DFT results

We ran r2SCAN meta-GGA on a dilute Al solute in ZrTi3N4 [Pm-3m] (remark: it replaces Zr) and found that its heat of solution ΔH_sol at the solubility limit is 0.40 eV and its relaxation volume ΔV_rel is -9.0 Å³ per solute atom.
We ran HSE06 hybrid DFT on the fluorine–boron complex (F_{O}–B_{Be}) in bromellite (BeO) (remark: B_Be–F_O can rearrange into a lower defect; shallow levels aren't counted) and found that its most positive stable charge state is 2 e.